Crystal; Case; Theory; Remark; Result
α-quartz SiO2(10-10) with 7.6 vicinal silanols per nm²; etch step (*O)3SiF + HF(g) + H2O(g) → (*O)2SiF2 + *OH + H2O(g) (HF breaking the Si-O back bond, with H2O as the proton's relay), 1.31 nm² cell; transition-state theory on RPBE//r²SCAN+rVV10; "r2SCAN+rVV10 missed its lab check on barriers; a higher saddle may lie on the way; a lower path may exist; the reference surface relaxed to a lower form"; "log10 of the rate coefficient in s⁻¹ for crossing the activation barrier from the adsorbed state, 25 °C -29.1; log10 of the rate coefficient in s⁻¹ for crossing the activation barrier from the adsorbed state, 250 °C -11.8; log10 of the rate coefficient in s⁻¹ for crossing the activation barrier from the adsorbed state, 600 °C -2.7"
clean Si(001)-(2×1) surface; reaction GeH3SiH3(g) → GeH2SiH3* + H* (dissociative adsorption) at the two atoms of one dimer (bare Si and bare Si), simulation cell of area 2.36 nm²; transition-state theory on HSE06-D3(BJ)//r²SCAN+rVV10; r2SCAN+rVV10 missed its lab check on barriers; log10(kf/s⁻¹) at 1000 °C starting from the adsorbed pre-reaction complex 11.2